Calculations on a free-standing 2D crystal of CaCdI4 (space group C2/m, #12) (1 layer) with HSEsol yield a calculated band gap of 3.41 eV.
Calculations on a (10-10)-oriented surface of ScNi3Ga2 (space group P63/mmc, #194) (7.0 Å film) with HSE06 hybrid DFT yield a calculated band gap of 0.00 eV.
With DFT (PBEsol), we obtain for a (100)-oriented surface of Zn5Se2Te3 (space group Imm2, #44) (4.2 Å film) a calculated band gap of 2.43 eV.
Calculations on a (110)-oriented surface of TiNi4Al5 (space group P4/mmm, #123) (6.0 Å film) with HSE12s yield a calculated band gap of 0.00 eV.
Calculations on the (100) surface of Sc2PdZn6 (space group C2/m) (9.0 Å film) with r2SCAN meta-GGA yield a calculated band gap of 0.00 eV.
Calculations on the (10-11) surface of Ba2Au3 (space group R-3m) (12.2 Å film) with HSE06 hybrid DFT yield a calculated band gap of 0.00 eV.
With r2SCAN meta-GGA, we obtain for Cu2HgSiS4 (space group I-42m, #121) a calculated band gap of 0.70 eV.
With DFT-LDA, we obtain for α-quartz GeO2 (space group P3221) a calculated band gap of 3.47 eV. As measured, GeO2 (P3221) has a band gap of 6.6 eV (hexagonal, quartz type).
Calculations on Ba2CaFeO6 (space group Fm-3m, #225) with BEEF-vdW yield a calculated band gap of 0.00 eV.
With r²SCAN+rVV10, we obtain for the (001) surface of Hf2Mo2C3 (space group C2/m) (15.6 Å film) a calculated band gap of 0.00 eV.
With HSE06 hybrid DFT, we obtain for a (001)-oriented surface of Mg5TiIr6 (space group Immm, #71) (19.5 Å film) a calculated band gap of 0.00 eV.
With HSE06+D3(BJ), we obtain for BiSb3S2Se2Te2 (space group Cm, #8) a calculated band gap of 0.16 eV.
Calculations on a (110)-oriented surface of La5As4Bi (space group I4/mmm, #139) (6.2 Å film) with HSE12s yield a calculated band gap of 0.22 eV.
With HSE06 hybrid DFT, we obtain for the (10-10) surface of Y3Ag2Al (space group P-3m1) (4.4 Å film) a calculated band gap of 0.00 eV.
With HSE12, we obtain for InAlS2Se (space group Cmc21, #36) a calculated band gap of 2.97 eV.
Calculations on In4PAs3 (space group Pmn21, #31) with HSE06 hybrid DFT yield a calculated band gap of 0.53 eV.